Calculated properties

Hg5Re2O10 (P21/c) by r2SCAN+rVV10 -> enthalpy of formation -1.1 eV per atom